Relaxed structures from a DFT study of a neutral Ge atom on Ga's site in H-covered GaP(001)-2×2

They can include metastable forms and reference structures, such as a clean host or a free molecule. Learned potentials proposed many of the starting structures, and made any amorphous part.

A slab (Ga55GeH16P64, net moment 1 μB), relaxed in r2SCAN+rVV10 with the first 28 atoms held:
136
Lattice="10.8736 0 0 0 10.8736 0 0 0 32.5" pbc="T T F"
H 0.59 0.59 6
H 6.027 0.59 6
H 2.128 2.128 6
H 7.565 2.128 6
H 4.846 4.846 6
H 10.283 4.846 6
H 0.59 6.027 6
H 6.027 6.027 6
H 2.128 7.565 6
H 7.565 7.565 6
H 4.846 10.283 6
H 10.283 10.283 6
P 1.359 1.359 6.929
P 6.796 1.359 6.929
P 4.078 4.078 6.929
P 9.514 4.078 6.929
P 1.359 6.796 6.929
P 6.796 6.796 6.929
P 4.078 9.514 6.929
P 9.514 9.514 6.929
Ga 2.718 0 8.288
Ga 8.155 0 8.288
Ga 0 2.718 8.288
Ga 5.437 2.718 8.288
Ga 2.718 5.437 8.288
Ga 8.155 5.437 8.288
Ga 0 8.155 8.288
Ga 5.437 8.155 8.288
P 4.072 1.39 9.645
P 9.504 1.394 9.646
P 1.39 4.072 9.645
P 6.831 4.067 9.646
P 4.068 6.83 9.647
P 9.509 6.827 9.646
P 1.394 9.505 9.647
P 6.827 9.509 9.645
Ga 0.026 0.028 10.975
Ga 5.463 0.026 10.986
Ga 2.776 2.776 11.025
Ga 8.212 2.776 11.038
Ga 0.029 5.466 10.986
Ga 5.465 5.463 10.975
Ga 2.775 8.212 11.04
Ga 8.212 8.213 11.025
P 1.392 1.393 12.337
P 6.83 6.829 12.337
P 6.83 1.393 12.36
P 4.129 4.128 12.372
P 9.565 4.128 12.394
P 1.393 6.83 12.361
P 4.128 9.564 12.395
P 9.564 9.566 12.372
Ga 8.19 0.032 13.721
Ga 2.741 0.053 13.724
Ga 0.062 2.752 13.72
Ga 5.468 2.752 13.721
Ga 2.765 5.478 13.725
Ga 8.19 5.5 13.72
Ga 0.041 8.201 13.725
Ga 5.489 8.177 13.724
P 4.1 1.413 15.084
P 9.6 1.356 15.069
P 1.418 4.105 15.082
P 6.794 4.163 15.067
P 4.126 6.829 15.086
P 9.541 6.855 15.084
P 6.85 9.537 15.083
P 1.393 9.562 15.084
Ga 5.461 0.023 16.396
Ge 8.196 2.76 16.406
Ga 0.052 5.488 16.395
Ga 2.76 8.198 16.411
Ga 0.055 0.023 16.487
Ga 2.76 2.762 16.482
Ga 5.462 5.49 16.487
Ga 8.197 8.199 16.482
P 1.4 6.837 17.749
P 6.806 1.37 17.764
P 9.582 4.145 17.766
P 4.116 9.553 17.754
P 1.404 1.397 17.852
P 4.115 4.12 17.857
P 6.834 6.84 17.853
P 9.558 9.552 17.857
Ga 2.803 0.006 19.164
Ga 8.169 0.074 19.167
Ga 5.505 2.726 19.167
Ga 0.008 2.783 19.165
Ga 2.719 5.519 19.163
Ga 8.226 5.451 19.166
Ga 0.076 8.15 19.163
Ga 5.437 8.233 19.163
P 4.177 1.342 20.531
P 9.495 1.459 20.529
P 6.893 4.061 20.514
P 1.341 4.173 20.515
P 9.612 6.776 20.53
P 4.059 6.895 20.526
P 1.456 9.498 20.512
P 6.781 9.612 20.516
Ga 0.046 0.034 21.717
Ga 2.754 2.763 21.719
Ga 5.48 5.474 21.717
Ga 8.191 8.2 21.719
Ga 5.489 0.032 22.037
Ga 8.186 2.769 22.04
Ga 0.048 5.465 22.037
Ga 2.749 8.206 22.035
P 1.398 1.399 23.009
P 4.119 4.118 23.009
P 6.836 6.835 23.009
P 9.555 9.555 23.01
P 6.837 1.4 23.473
P 9.554 4.117 23.474
P 1.399 6.836 23.469
P 4.118 9.555 23.47
Ga 2.692 0.259 24.59
Ga 0.106 2.537 24.593
Ga 5.259 2.827 24.592
Ga 2.978 5.411 24.59
Ga 8.127 5.695 24.592
Ga 5.543 7.976 24.59
Ga 10.695 8.262 24.59
Ga 8.416 10.848 24.593
P 2.032 3.485 25.706
P 6.201 4.752 25.711
P 7.469 8.921 25.706
P 0.768 10.186 25.709
P 10.074 0.88 26.019
P 3.6 1.916 26.014
P 4.633 6.32 26.017
P 9.038 7.353 26.014
H 1.697 3.821 27.038
H 6.537 4.417 27.044
H 7.133 9.256 27.038
H 1.106 9.848 27.041

A slab (Ga55GeH16P64, net moment 1 μB), relaxed in r2SCAN+rVV10 with the first 28 atoms held:
136
Lattice="10.8736 0 0 0 10.8736 0 0 0 32.5" pbc="T T F"
H 0.59 0.59 6
H 6.027 0.59 6
H 2.128 2.128 6
H 7.565 2.128 6
H 4.846 4.846 6
H 10.283 4.846 6
H 0.59 6.027 6
H 6.027 6.027 6
H 2.128 7.565 6
H 7.565 7.565 6
H 4.846 10.283 6
H 10.283 10.283 6
P 1.359 1.359 6.929
P 6.796 1.359 6.929
P 4.078 4.078 6.929
P 9.514 4.078 6.929
P 1.359 6.796 6.929
P 6.796 6.796 6.929
P 4.078 9.514 6.929
P 9.514 9.514 6.929
Ga 2.718 0 8.288
Ga 8.155 0 8.288
Ga 0 2.718 8.288
Ga 5.437 2.718 8.288
Ga 2.718 5.437 8.288
Ga 8.155 5.437 8.288
Ga 0 8.155 8.288
Ga 5.437 8.155 8.288
P 4.069 1.393 9.648
P 9.507 1.395 9.641
P 6.828 4.07 9.647
P 4.065 6.832 9.65
P 9.507 6.828 9.649
P 1.392 9.506 9.649
P 6.826 9.504 9.64
P 1.39 4.073 9.651
Ga 0.022 0.029 10.977
Ga 5.457 0.014 10.973
Ga 2.77 2.771 11.033
Ga 8.224 2.783 11.026
Ga 0.027 5.468 10.993
Ga 5.469 5.472 10.978
Ga 2.77 8.213 11.045
Ga 8.21 8.217 11.029
P 1.379 1.4 12.344
P 6.87 1.352 12.306
P 6.82 6.843 12.344
P 4.109 4.15 12.38
P 9.554 4.137 12.398
P 1.388 6.833 12.367
P 4.117 9.575 12.398
P 9.564 9.564 12.377
Ga 8.201 0.033 13.73
Ga 2.72 0.055 13.729
Ge 5.484 2.746 13.744
Ga 0.04 2.755 13.733
Ga 2.746 5.489 13.748
Ga 8.179 5.514 13.727
Ga 0.032 8.2 13.735
Ga 5.479 8.194 13.733
P 4.037 1.405 15.131
P 9.547 1.402 15.092
P 1.393 4.116 15.096
P 6.83 4.188 15.122
P 4.112 6.846 15.097
P 9.525 6.867 15.096
P 1.371 9.576 15.094
P 6.835 9.556 15.091
Ga 5.46 0.047 16.423
Ga 8.183 2.773 16.426
Ga 0.017 5.49 16.419
Ga 2.742 8.217 16.425
Ga 0.023 0.053 16.488
Ga 2.722 2.783 16.513
Ga 5.449 5.507 16.503
Ga 8.178 8.212 16.494
P 6.814 1.416 17.761
P 9.534 4.135 17.77
P 1.379 6.852 17.761
P 4.099 9.573 17.771
P 1.369 1.415 17.876
P 4.097 4.137 17.872
P 6.815 6.859 17.873
P 9.535 9.573 17.866
Ga 2.776 0.026 19.178
Ga 8.14 0.097 19.177
Ga 5.49 2.736 19.178
Ga 10.846 2.807 19.187
Ga 2.701 5.537 19.181
Ga 8.212 5.461 19.177
Ga 0.054 8.172 19.175
Ga 5.417 8.25 19.186
P 4.154 1.36 20.544
P 9.467 1.475 20.55
P 6.869 4.08 20.53
P 1.32 4.192 20.531
P 9.591 6.796 20.543
P 4.036 6.913 20.547
P 1.433 9.516 20.528
P 6.759 9.633 20.534
Ga 0.021 0.053 21.732
Ga 2.732 2.782 21.734
Ga 5.457 5.49 21.734
Ga 8.169 8.219 21.732
Ga 5.465 0.052 22.055
Ga 8.158 2.786 22.056
Ga 0.027 5.486 22.052
Ga 2.724 8.224 22.053
P 1.376 1.418 23.024
P 4.095 4.136 23.028
P 6.813 6.855 23.024
P 9.532 9.572 23.027
P 6.81 1.42 23.494
P 9.53 4.137 23.487
P 1.375 6.855 23.489
P 4.094 9.574 23.487
Ga 2.668 0.278 24.607
Ga 0.083 2.558 24.605
Ga 5.233 2.844 24.613
Ga 2.953 5.43 24.608
Ga 8.105 5.715 24.607
Ga 5.52 7.996 24.605
Ga 10.671 8.28 24.609
Ga 8.391 10.866 24.608
P 2.006 3.505 25.724
P 6.179 4.771 25.725
P 7.445 8.94 25.724
P 0.743 10.207 25.723
P 10.048 0.902 26.031
P 3.573 1.936 26.034
P 4.61 6.341 26.031
P 9.013 7.372 26.032
H 1.667 3.841 27.055
H 6.515 4.44 27.058
H 7.107 9.275 27.055
H 1.078 9.874 27.056
